SrCaF5 in P4/mmm was studied in DFT (r2SCAN), where its real part of the dielectric constant at a wavelength of 633 nm equals -0.24 and its imaginary permittivity ε″ at 633 nm equals 1.5.

Hg2TeI in Ima2 was studied in r2SCAN+rVV10, where its real part of the dielectric constant at a wavelength of 633 nm equals 6.9 and its imaginary permittivity ε″ at 633 nm equals 3.8.

MnZn2 in P6/mmm was studied in DFT (r2SCAN), where its real part of the dielectric constant at a wavelength of 633 nm equals -1.4 and its imaginary permittivity ε″ at 633 nm equals 22.

Within DFT (r2SCAN), In3O3N in Ima2 is found to have a real part of the dielectric constant at a wavelength of 633 nm of 5.4 and an imaginary permittivity ε″ at 633 nm of 0.90.

Hf2TiZnN in P4/mmm was studied in DFT (r2SCAN), where its real part of the dielectric constant at a wavelength of 633 nm equals 6.7 and its imaginary permittivity ε″ at 633 nm equals 20.

Ti3Rh in Pm-3n was studied in DFT (r2SCAN), where its real part of the dielectric constant at a wavelength of 633 nm equals -13 and its imaginary permittivity ε″ at 633 nm equals 28.

Within DFT (r2SCAN), ScPt2 in Pnma is found to have a real part of the dielectric constant at a wavelength of 633 nm of 0.74 and an imaginary permittivity ε″ at 633 nm of 22.

La2Rh2CuGe3 in Amm2 was studied in DFT (r2SCAN), where its real part of the dielectric constant at a wavelength of 633 nm equals 1.3 and its imaginary permittivity ε″ at 633 nm equals 16.

Sr3Ge4 in Immm was studied in DFT (r2SCAN), where its real part of the dielectric constant at a wavelength of 633 nm equals 6.5 and its imaginary permittivity ε″ at 633 nm equals 7.6.

Within DFT (r2SCAN), Pt3Ga2S2 in R-3m is found to have a real part of the dielectric constant at a wavelength of 633 nm of -2.6 and an imaginary permittivity ε″ at 633 nm of 14.

CaNi4Cu in F-43m was studied in DFT (r2SCAN), where its real part of the dielectric constant at a wavelength of 633 nm equals -5.7 and its imaginary permittivity ε″ at 633 nm equals 21.

Within DFT (r2SCAN), Ca2Ni2RhGe2 in Pmma is found to have a real part of the dielectric constant at a wavelength of 633 nm of -4.3 and an imaginary permittivity ε″ at 633 nm of 16.

Within DFT (r2SCAN), TaNi12Ge3 in P4/mmm is found to have a real part of the dielectric constant at a wavelength of 633 nm of -12 and an imaginary permittivity ε″ at 633 nm of 28.

Pd4Pt4Sn in I4/mmm was studied in DFT (r2SCAN), where its real part of the dielectric constant at a wavelength of 633 nm equals -14 and its imaginary permittivity ε″ at 633 nm equals 21.

Sr3Zn4Ga4 in Immm was studied in DFT (r2SCAN), where its real part of the dielectric constant at a wavelength of 633 nm equals -6.0 and its imaginary permittivity ε″ at 633 nm equals 14.

Within DFT (r2SCAN), MgPd5Sb in P4/mmm is found to have a real part of the dielectric constant at a wavelength of 633 nm of -8.0 and an imaginary permittivity ε″ at 633 nm of 21.

Within DFT (r2SCAN), V4Fe3Ru in P4/mmm is found to have a real part of the dielectric constant at a wavelength of 633 nm of 5.7 and an imaginary permittivity ε″ at 633 nm of 21.

Within DFT (r2SCAN), BaPd4Ga6 in P-6m2 is found to have a real part of the dielectric constant at a wavelength of 633 nm of -14 and an imaginary permittivity ε″ at 633 nm of 16.

CaPdIn in P-62m was studied in DFT (r2SCAN), where its real part of the dielectric constant at a wavelength of 633 nm equals -12 and its imaginary permittivity ε″ at 633 nm equals 11.

Th3AlC3 in P4/mmm was studied in DFT (r2SCAN), where its real part of the dielectric constant at a wavelength of 633 nm equals 2.6 and its imaginary permittivity ε″ at 633 nm equals 14.

Mg2ScS3 in P-3m1 was studied in DFT (r2SCAN), where its real part of the dielectric constant at a wavelength of 633 nm equals 3.2 and its imaginary permittivity ε″ at 633 nm equals 1.0.

TaNbGe in Fmmm was studied in DFT (r2SCAN), where its real part of the dielectric constant at a wavelength of 633 nm equals 5.4 and its imaginary permittivity ε″ at 633 nm equals 25.

LaAgGa2 in Cmcm was studied in DFT (r2SCAN), where its real part of the dielectric constant at a wavelength of 633 nm equals 0.50 and its imaginary permittivity ε″ at 633 nm equals 26.

Sr3Pt2Ge4 in C2/m was studied in DFT (r2SCAN), where its real part of the dielectric constant at a wavelength of 633 nm equals 4.4 and its imaginary permittivity ε″ at 633 nm equals 13.

Within DFT (r2SCAN), Mg6AgIn5 in Cmmm is found to have a real part of the dielectric constant at a wavelength of 633 nm of -24 and an imaginary permittivity ε″ at 633 nm of 28.

Within DFT (r2SCAN), V2ZnGa in P4/mmm is found to have a real part of the dielectric constant at a wavelength of 633 nm of 13 and an imaginary permittivity ε″ at 633 nm of 24.

Within DFT (r2SCAN), Ti3CSb in Cmcm is found to have a real part of the dielectric constant at a wavelength of 633 nm of 1.4 and an imaginary permittivity ε″ at 633 nm of 15.

Zr2ZnSb in P2_1/m was studied in DFT (r2SCAN), where its real part of the dielectric constant at a wavelength of 633 nm equals 5.6 and its imaginary permittivity ε″ at 633 nm equals 16.

Zr2IrAs in P2_1/m was studied in DFT (r2SCAN), where its real part of the dielectric constant at a wavelength of 633 nm equals 8.5 and its imaginary permittivity ε″ at 633 nm equals 18.

antiperovskite Ce3AlN was studied in DFT (r2SCAN), where its real part of the dielectric constant at a wavelength of 633 nm equals -5.7 and its imaginary permittivity ε″ at 633 nm equals 18.

Within DFT (r2SCAN), Nb6IrSb in Pm-3 is found to have a real part of the dielectric constant at a wavelength of 633 nm of -8.7 and an imaginary permittivity ε″ at 633 nm of 35.

Within DFT (r2SCAN), LaGa3 in P6_3/mmc is found to have a real part of the dielectric constant at a wavelength of 633 nm of -13 and an imaginary permittivity ε″ at 633 nm of 29.